Computed values

Calculations on the reaction Ge2H6(g) → GeH3* + GeH3* (dissociative adsorption) at the two atoms of one dimer (bare Si and bare Si) on Cl/Si(001)-(2×1), Cl-covered everywhere but the reaction site (periodic surface cell, 2.36 nm²) with r²SCAN+rVV10 (remark: this method missed its lab check on barriers; a lower path may exist) yield an activation energy from the adsorbed state of 0.87 eV, a relative energy of the transition state (zero = separated reactants) of 0.09 eV and a reverse activation energy of 2.76 eV.

With rev-vdW-DF2//r²SCAN+rVV10, we obtain for the reaction O-H* + SiMe3Cl + H2O → O-SiMe3* + HCl + H2O (first ligand exchange) on alpha-cristobalite SiO2 (101) surface, single silanol coverage 4.9 /nm² (periodic surface cell, 1.63 nm²) (remark: r2SCAN+rVV10 missed its lab check on barriers) an activation energy from the adsorbed state of 1.16 eV, a relative energy of the transition state (zero = separated reactants) of -0.02 eV and a reverse reaction barrier measured from an intermediate of 1.09 eV.